Simulation summary

Mg₂TiSnO₆ (space group R-3), antimony at the titanium position (Sb_Ti)
functional: the study of a defect in HSE06 (with r²SCAN's lattice and size correction)
HSE06 depth of the Sb donor level below the CBM: 1.02 eV
HSE06 defect acceptor level above the VBM: 4.34 eV
HSE06 energy separation between the deepest defect level and the nearest band edge: 1.02 eV